tetragonal MgLiCsS2 (I-4m2, tetragonal), (100) surface plane, slab thickness = 4.2 Å / DFT-PBEsol / theoretical E_gap: 2.9 eV
Al2Si2O7, (010) film, about 12 Å thick (on the ordered crystal's own axes), with Sc for the outermost Al / DFT-HSE06 / EA: 1.2 eV
rhombohedral MgTe (R-3m, rhombohedral), two-dimensional structure, 3L / DFT (LDA) / theoretical E_gap: 2.2 eV; vs experiment: bulk MgTe (zincblende, F-43m): band gap = 3.4 eV (direct, low temperature)
orthorhombic AlGa2InP4 (Pmm2, orthorhombic), neutral antisite Ga on the Al sublattice (Ga_Al), 32-atom cell, μi = μi(pure element) / DFT-r2SCAN / ΔEf: 0.5 eV